Computed values

When Cu_Pt (site 2 of 4) in Zr₂NbPt₉ (P4/mmm) (1 in 18) is calculated with DFT-r2SCAN (remark: doubtful: the average over energy may be far from the value at the Fermi level itself, and can even change the other way), the density of states within about 0.4 eV of the Fermi level is 0.764 states/eV per atom.

We ran DFT-r2SCAN on Cd₄HgSTe₄ (R3m) and found that its mean electron mass is 0.06 m_e.

We ran DFT-r2SCAN on neutral v_S (site 1 of 3) in Mg₂Zn₄S₃Se₃ (Cm) (24-atom cell, from the pure elements) (remark: doubtful: it includes the strain energy of another functional's geometry) and found that its defect formation energy is 4.21 eV.

We ran GW (G0W0 from r²SCAN) on As₂Se₃ (P3̄m1) and found that its theoretical smallest direct gap is 0.971 eV. In experiments on As2Se3 (phase not stated), the smallest direct gap is 2.2 eV (single crystal, optical absorption and photoconduction).